Simulation summary

4H-SiC (P63mc) with Tl on 2.78% of the C sites (1.3×10²¹ cm⁻³), periodic array of neutral dopants, site beside 4 Si (hexagonal), at the undoped r2SCAN lattice, site symmetry 3m, no spin-orbit coupling; LAK on r2SCAN geometries (remark: not checked against measurements; another form is close in energy, and other methods may prefer it); calculated mean energy of the majority-spin Tl p level in the gap (above the valence band edge) 1.55 eV; calculated bottom of the majority-spin Tl p level in the gap (above the valence band edge) 1.03 eV; calculated top of the majority-spin Tl p level in the gap (above the valence band edge) 2.20 eV; filling of the majority-spin Tl p level in the gap 99 %; share on Tl of the majority-spin Tl p level in the gap 32 %